compound, space group, case, theory, remark, result, expt.
InAl3P4, Pmm2, -, LDA, -, atomic volume 21.1 Å3/atom, -
Ta2HfNbC2, P-1, -, HSE, -, atomic volume 14.4 Å3/atom, -
MgAl2Se4, I-42m, -, PET-OMAD-S (machine-learned potential), -, bulk elastic modulus 38 GPa, -
Au5Ag, P-62m, +2.25% shear strain between [0001] and [11-20], r²SCAN, -, mean NN distance 2.896 Å; minimum distance from Au to its nearest neighbors 2.896 Å; distance from Au to its farthest first-shell neighbor 2.969 Å, -
LiZnSbO4, I-4, -, r²SCAN, -, formation energy -1.58 eV atom⁻¹, -
Nb4CN, Cmmm, -, r²SCAN, without LO-TO splitting, top zone-centre optical mode 677 cm-1, -
Ca2NiSbO6, Fm-3m, -, TM, -, atomic volume 11.5 Å3/atom, -
ThOHBr, R-3m, -, r2SCAN+D3(BJ), -, formation energy -2.54 eV atom⁻¹, -
Zn2LaInSi, I4mm, -, PET-OMat-S (machine-learned potential), -, formation energy -0.38 eV atom⁻¹, -
HfTi2Ag3, P4/mmm, keeping the HfTi2Zn3 lattice, HSE, -, magnetic moment per atom 0.55 μB per atom, -
Na2MoBr6, R-3, -3% uniaxial deformation along [11-20], rVV10, without LO-TO splitting, top zone-centre optical mode 223 cm-1, -
SrPtAl, P-62m, keeping the CaPtAl lattice, GGA-PBEsol, -, D(E) averaged from about 0.2 eV below to about 0.2 eV above EF 0.494 states/eV per atom, -
2H-MoTe2, P63/mmc, -, r2SCAN+rVV10, -, computed bandgap 0.87 eV, "band gap = 1.0 eV (indirect, bulk)"
TiTaWAl, Imm2, -, GGA-PBEsol, -, atomic volume 16.1 Å3/atom, -
Ga3AlAsSb3, Cm, -, MACE-MPA-0 (machine-learned potential), -, bulk elastic modulus 51 GPa, -
Mg2SO, Cmmm, -, SCAN+rVV10, -, atomic volume 17.1 Å3/atom, -
InGa2AuAs4, Pmm2, -, AM05, doubtful: it includes the strain energy of another functional's geometry, formation energy -0.11 eV atom⁻¹, -
CsAcF4, P4/mmm, "+3% uniaxial strain along [001], other dimensions held", rSCAN, -, computed lowest direct bandgap 6.801 eV, -
W3Fe5, P4/mmm, 3 GPa, WC, -, D(E) averaged from about 0.2 eV below to about 0.2 eV above EF 0.788 states/eV per atom; spin polarization near EF 6.26 %; highest spin magnetic moment among all atomic sites 1.998 μ_B, -
AgCuHgGeSe4, I-4, -, r²SCAN, -, atomic volume 24.8 Å3/atom, -
NaLiS, P4/nmm, -, PBEsol+D3(BJ), -, formation energy -1.36 eV atom⁻¹, -
NaTl3Br4, Cmmm, +2% uniaxial deformation along [010], r²SCAN, -, E(ε) − E(0) 1.663 meV/atom; axial stress under uniaxial loading (tensile positive) 0.733 GPa, -
TiPdAu, I4mm, -1% biaxial strain in the (110) plane, SCAN, -, atomic volume 15.5 Å3/atom, -
Ti2GaAl3, Cmmm, -, TPSS, doubtful: it includes the strain energy of another functional's geometry, formation energy -0.46 eV atom⁻¹, -
Ti2Zn2Sn, Cmmm, -, r2SCAN+rVV10+SOC, -, D(E) averaged from about 0.2 eV below to about 0.2 eV above EF 0.656 states/eV per atom, -
MgTi2Cr, P4/mmm, -, LDA (VWN)+SOC, -, D(E) averaged from about 0.2 eV below to about 0.2 eV above EF 1.094 states/eV per atom; mean carrier speed at the Fermi energy 1.947 10⁵ m/s, -
LiMg3Ge8, R-3m, -, GGA-PBEsol, -, atomic volume 20.3 Å3/atom, -
NaLi3ZrSe4, P-43m, -, r²SCAN, -, computed lowest direct bandgap 3.465 eV, -
Nb2BSb, P63/mmc, -, r²SCAN, -, D(E) averaged from about 0.2 eV below to about 0.2 eV above EF 0.332 states/eV per atom, -
SnGeSTe, R3m, +2.4% isotropic strain within the (0001) plane, MACE-MPA-0 (machine-learned potential), -, E(ε) − E(0) 5.383 meV/atom; direction-averaged in-plane stress σip (positive for tension) 1.255 GPa, -
AgInI4, I-4, 3 GPa, EV93, -, average ε∞ 4.886; n∞ (orientational average) 2.210, -
BiInF6, R-3, -, r²SCAN, without LO-TO splitting, top zone-centre optical mode 553 cm-1, -